First-principles data

pristine TiN(100), reaction 2 PC6H6O3* → PC6H6O2* + PC6H5O3* + HO* at a full inhibitor layer of phenylphosphonic acid (bound by PhPO3H2 → PC6H6O3* + ½ H2; 4.5 per nm²), 1.78 nm² of surface per supercell by transition-state theory on optB88-vdW//r²SCAN+rVV10 (remark: r2SCAN+rVV10 missed its lab check on layers' densities and losses; a higher saddle may lie on the way; other bonds change too; the products may lie far above their lowest places; with estimated vibrations) → log10 of the backward rate constant (s⁻¹) at 250 °C 9.3